Calculated properties

Formula  Space group  System  Method  Remark  Result
Ga2GeTe  Fdd2  I-4 order  hybrid DFT (HSE06)  -  calculated band gap 1.04 eV
YScPt2  P4/mmm  -  MS2  doubtful: it includes the strain energy of another functional's geometry  energy of formation -1.15 eV per atom
Pt4HgCu5  P4/mmm  -  DFT (r2SCAN)  doubtful: it includes the strain energy of another functional's geometry  energy of formation -0.08 eV per atom
ordered Sr0.75Ca0.25Se  Pm-3m  +2.25% shear strain between [110] and [001]  HSE06@PBE  -  calculated band gap 3.04 eV